Within r2SCAN, GdRh₂B₂C [I4/mmm] is found to have a crystal density of 8.88 g/cc, a ΔE vs. competing phases of -9 meV/atom, a cohesive energy of 6.47 eV atom⁻¹ and a DOS at EF of 0.33 per eV per atom.

CaFeOS [P6₃mc] was studied in r2SCAN, where its crystal density equals 3.51 g/cc, its ΔE vs. competing phases equals 44 meV/atom and its cohesive energy equals 5.04 eV atom⁻¹.

LaPd₂Sn₂ [P4/nmm] was studied in r2SCAN, where its K0 equals 100 GPa.

Mg₂Be₂TiN₄ [R-3m] was studied in HSE06, where its calculated minimum vertical gap between the valence and conduction bands equals 2.69 eV.

OsTeSe [Pmn2₁] was studied in HSE06, where its calculated minimum vertical gap between the valence and conduction bands equals 1.65 eV.

Within PBE, SrBiO2I [Cmcm] is found to have a calculated band gap of 2.91 eV.

Within r2SCAN, LaCrSiN [P4/nmm] is found to have a highest magnetic moment on any atom of 2.83 Bohr magnetons, a volume magnetization μ0M of 0.00 T, an abs((N_↑ − N_↓)/(N_↑ + N_↓)) at EF of 0.0 % and an energy of the lowest non-ferromagnetic order relative to the ferromagnetic state of -317.2 meV per magnetic atom.

Within r2SCAN+D4, GeH₂Br₂ [C2/c] is found to have a volume per atom of 25.1 Å³/atom.

LiZnVF₇ [P-1] (element: Li) was studied in r2SCAN+U, where its average Li binding energy equals 5.07 eV atom⁻¹, its average voltage for full Li extraction equals 5.07 V, its ΔV/V0 on Li insertion (V0 = volume of the Li-free host) equals -8.2 %, its energy above competing phases after complete Li removal equals 56 meV/atom and its energy above the convex hull with all lithium removed equals 56 meV/atom.

KNa₃Cl₄ [Pm-3m] was studied in r2SCAN+rVV10, where its crystal density equals 2.14 g/cc, its ΔE vs. competing phases equals 48 meV/atom and its cohesive energy equals 3.33 eV atom⁻¹.

Within r2SCAN, MnMo₂N₃ [P6₃/mcm] is found to have a volume per atom of 10.1 Å³/atom.

Os3Al4Si [P4/mmm] was studied in r2SCAN, where its volume per atom equals 13.4 Å³/atom.